DFT results

With r²SCAN, we obtain for tetragonal SnIr<sub>4</sub>Y<sub>5</sub> [No. 123] a maximum ρλ over the transport axes of 26.1 ×10⁻¹⁶ Ω m² and a degree of transport spin polarisation of -6 %.

With r²SCAN, we obtain for Ag3Zr3S8 [R-3m] a maximum ρλ over the transport axes of 54.4 ×10⁻¹⁶ Ω m².

Calculations on orthorhombic Ga<sub>3</sub>FeV<sub>12</sub> [No. 47] with r²SCAN yield a maximum ρλ over the transport axes of 17.2 ×10⁻¹⁶ Ω m² and a degree of transport spin polarisation of -10 %.

Calculations on monoclinic Ga<sub>5</sub>Au<sub>13</sub> [No. 6] with r²SCAN yield a maximum ρλ over the transport axes of 17.9 ×10⁻¹⁶ Ω m².

Calculations on monoclinic Co<sub>2</sub>Y<sub>2</sub>Ge<sub>2</sub>C [No. 12] with r²SCAN yield a maximum ρλ over the transport axes of 39.0 ×10⁻¹⁶ Ω m².

With r²SCAN, we obtain for orthorhombic Cu<sub>2</sub>Y<sub>2</sub>Si<sub>3</sub> [No. 63] a maximum ρλ over the transport axes of 68.8 ×10⁻¹⁶ Ω m².

Calculations on orthorhombic Am<sub>2</sub>LiFrO<sub>4</sub> [No. 63] with r²SCAN yield a maximum ρλ over the transport axes of 603 ×10⁻¹⁶ Ω m² and a degree of transport spin polarisation of 100 %.

With r²SCAN, we obtain for Mg4IrPd3 [P4/mmm] a maximum ρλ over the transport axes of 18.0 ×10⁻¹⁶ Ω m².

Calculations on orthorhombic GaAu<sub>4</sub>Ag [No. 74] with r²SCAN yield a maximum ρλ over the transport axes of 12.7 ×10⁻¹⁶ Ω m².

Calculations on MnAuAl2 [P4/mmm] with r²SCAN yield a maximum ρλ over the transport axes of 11.8 ×10⁻¹⁶ Ω m² and a degree of transport spin polarisation of 36 %.

With r²SCAN, we obtain for hexagonal InV<sub>4</sub>GeN<sub>2</sub> [No. 187] a maximum ρλ over the transport axes of 63.1 ×10⁻¹⁶ Ω m² and a degree of transport spin polarisation of -5 %.

With r2SCAN+rVV10, we obtain for Tl3Sc2PaS6 [C2/m] a maximum ρλ over the transport axes of 127 ×10⁻¹⁶ Ω m² and a degree of transport spin polarisation of -4 %.

Calculations on CaCu5-type Cu<sub>5</sub>Y [No. 191] with r²SCAN yield a maximum ρλ over the transport axes of 13.5 ×10⁻¹⁶ Ω m².

With r²SCAN, we obtain for orthorhombic Zn<sub>2</sub>Ag<sub>5</sub>Sr [No. 71] a maximum ρλ over the transport axes of 14.6 ×10⁻¹⁶ Ω m².

With r²SCAN, we obtain for monoclinic Ga<sub>5</sub>In<sub>2</sub>Zn<sub>4</sub> [No. 12] a maximum ρλ over the transport axes of 14.0 ×10⁻¹⁶ Ω m².

Calculations on hexagonal ZnAuTi<sub>4</sub>N<sub>2</sub> [No. 187] with r²SCAN yield a maximum ρλ over the transport axes of 53.5 ×10⁻¹⁶ Ω m².

With r²SCAN, we obtain for Ca2CuAuN [P21/m] a maximum ρλ over the transport axes of 89.8 ×10⁻¹⁶ Ω m².

With r²SCAN, we obtain for Ta5Au [Cmmm] a maximum ρλ over the transport axes of 10.9 ×10⁻¹⁶ Ω m².

Calculations on monoclinic Ag<sub>3</sub>Mg<sub>9</sub>La [No. 12] with r²SCAN yield a maximum ρλ over the transport axes of 19.6 ×10⁻¹⁶ Ω m².

With r²SCAN, we obtain for trigonal AgPt<sub>2</sub>Mg<sub>6</sub> [No. 164] a maximum ρλ over the transport axes of 12.8 ×10⁻¹⁶ Ω m².

With r²SCAN, we obtain for tetragonal Mg<sub>5</sub>YLa<sub>4</sub> [No. 123] a maximum ρλ over the transport axes of 35.2 ×10⁻¹⁶ Ω m² and a degree of transport spin polarisation of 1 %.

With r²SCAN, we obtain for tetragonal Ir<sub>6</sub>RuMg [No. 123] a maximum ρλ over the transport axes of 14.1 ×10⁻¹⁶ Ω m².

Calculations on tetragonal Mg<sub>3</sub>Sc<sub>2</sub>La [No. 123] with r²SCAN yield a maximum ρλ over the transport axes of 36.8 ×10⁻¹⁶ Ω m².

Calculations on rhombohedral Pt<sub>2</sub>La<sub>3</sub> [No. 166] with r2SCAN+rVV10 yield a maximum ρλ over the transport axes of 25.1 ×10⁻¹⁶ Ω m² and a degree of transport spin polarisation of 4 %.